crystal, case, method, remark, mixing energy relative to isostructural CdMnCl4 and CdMnBr4 sheets [meV/atom]
CdMnBr3Cl, sheet, WC, doubtful: it includes the strain energy of another functional's geometry, 1.517